1. TaSnZrSe4Te2 [Cm]: PET-OMAD-S (machine-learned potential) (remark: doubtful: the cell and its end members may not have kept one structure) formation energy referenced to the C2/m phases of Sn2TaSe4Te2 and Zr2TaSe4Te2 -2.915 meV atom⁻¹